Q: What does ωB97X-D3(BJ) give for the transition state for the gas-phase protolysis reaction WF6 + PH3 → W(PH2)F5 + HF (singlet path)?
A: The d(W–F) of the breaking bond is 2.17 Å, the W-F Mayer bond order (breaking bond) is 0.48, the d(H–P) of the breaking bond is 1.64 Å, the H-P Mayer bond order (breaking bond) is 0.56, the length of the developing tungsten–phosphorus bond is 2.55 Å and the MBO of the forming W–P bond is 0.86.

Q: What does ωB97X-D3(BJ) give for the protonolysis reaction WO(CH3O)2F2(g) + CH3OH(g) → WO(CH3O)3F(g) + HF(g)?
A: The W–F bond distance (reacting bond, first reactant) is 1.89 Å, the W–F Mayer bond order in the first reactant (reacting bond) is 0.93, the Hirshfeld partial charge on the W atom of the first reactant is 0.92 e, the d(H–O) of the reacting bond in the second reactant is 0.96 Å and the BO_Mayer(H–O) of the reacting bond in reactant 2 is 0.98.